First-principles data

crystal & space group & theory & magnetic moment per atom [μB per atom] \\
\hline
gamma-Mg₂GeO₄ & - & HSE & 0.00 \\
BaMg3Cd2 & P6/mmm & r²SCAN & 0.00 \\
Ba3Ag2Ge2Te & R-3m & GGA-PBEsol & 0.00 \\
Li5Sc2TaO8 & C2 & HSE & 0.00 \\
CaNi₂P₂ & I4/mmm, No. 139 & r²SCAN & 0.00 \\
LiCoF₄ & Cmmm, No. 65 & r2SCAN+U & 0.00 \\
In₂Sn₃I₂ & P-4m2, No. 115 & r2SCAN+rVV10 & 0.00 \\
KB₆ & Pm-3m, No. 221 & r²SCAN & 0.00 \\
NaAlPo₂ & I4/mcm, No. 140 & r2SCAN+rVV10 & 0.00 \\
BaCd₂ & Imma, No. 74 & r²SCAN & 0.00 \\
Tc₂Os₇C & P-6m2, No. 187 & r²SCAN & 0.00 \\
LuAu & Cmcm & r²SCAN & 0.00 \\